First-principles data

compound & symmetry & theory & second-order elastic constant C11 [GPa] & second-order elastic constant C12 [GPa] & second-order elastic constant C13 [GPa] & second-order elastic constant C33 [GPa] & second-order elastic constant C44 [GPa] & second-order elastic constant C66 [GPa] \\
\hline
Pd2CuZn3 & P4/mmm & r2SCAN meta-GGA & 183 & 131 & 141 & 169 & 90.5 & 78.6 \\